Simulation summary

According to r2SCAN+U, Rb2KPuF6 [C2/m] has a mean Bader basin volume V_Bader of Rb of 28.2 Å3, a mean Bader basin volume V_Bader of K of 19.5 Å3, a mean Bader basin volume V_Bader of Pu of 19.1 Å3 and a mean Bader basin volume V_Bader of F of 19.0 Å3.
According to r2SCAN meta-GGA, Ca3Au4Sb2 [C2/m, No. 12] has a mean Bader basin volume V_Bader of Ca of 14.2 Å3, a mean Bader basin volume V_Bader of Au of 28.6 Å3 and a mean Bader basin volume V_Bader of Sb of 31.6 Å3.
At the r2SCAN+rVV10 level, Rb3HBrCl [P2_1/m, No. 11] shows a mean Bader basin volume V_Bader of Rb of 29.9 Å3, a mean Bader basin volume V_Bader of H of 22.2 Å3, a mean Bader basin volume V_Bader of Br of 48.0 Å3 and a mean Bader basin volume V_Bader of Cl of 40.0 Å3.
According to r2SCAN meta-GGA, Ba2MgAgZn2 [Ibam, No. 72] has a mean Bader basin volume V_Bader of Ba of 34.6 Å3, a mean Bader basin volume V_Bader of Mg of 10.6 Å3, a mean Bader basin volume V_Bader of Ag of 26.6 Å3 and a mean Bader basin volume V_Bader of Zn of 36.8 Å3.
At the r2SCAN+rVV10 level, C22H13BrO3 [P-1, No. 2] shows a mean Bader basin volume V_Bader of C of 9.4 Å3, a mean Bader basin volume V_Bader of H of 6.6 Å3, a mean Bader basin volume V_Bader of O of 18.2 Å3 and a mean Bader basin volume V_Bader of Br of 35.9 Å3.
According to r2SCAN meta-GGA, Zr8Cu [I4/mmm] has a mean Bader basin volume V_Bader of Zr of 21.8 Å3 and a mean Bader basin volume V_Bader of Cu of 22.7 Å3.
According to r2SCAN+U, Co2Cr3O12 [Pbcn] has a mean Bader basin volume V_Bader of Co of 7.5 Å3, a mean Bader basin volume V_Bader of Cr of 7.3 Å3 and a mean Bader basin volume V_Bader of O of 16.2 Å3.
According to r2SCAN meta-GGA, Y3Co2Al7 [R-3m, No. 166] has a mean Bader basin volume V_Bader of Y of 16.7 Å3, a mean Bader basin volume V_Bader of Co of 25.6 Å3 and a mean Bader basin volume V_Bader of Al of 16.5 Å3.